{"compound": "alpha-Al2O3", "space_group": "R-3c", "system": "interstitial Cu, charge 0, spin 1/2, about C1 symmetry, nucleus: Al with 5 O at 1.79 to 2.21 Å and 1 Cu at 2.12 Å, with the most spin", "method": "r2SCAN on HSE06 geometries", "remark": "this charge is never the stable one; the isotropic part lacks core polarization", "isotropic ²⁷Al hyperfine coupling a [MHz]": 1035, "axial ²⁷Al hyperfine coupling b (A∥ = a + 2b) [MHz]": 28.5}
{"compound": "w-aluminum nitride", "system": "V_N–Hᵢ, charge -1, spin 1/2, about C1 symmetry, nucleus: Al with 3 N at 1.90 to 1.92 Å, with the most spin", "method": "PBEsol on HSE06 geometries", "remark": "the isotropic part lacks core polarization", "isotropic ²⁷Al hyperfine coupling a [MHz]": 238, "axial ²⁷Al hyperfine coupling b (A∥ = a + 2b) [MHz]": 15.8}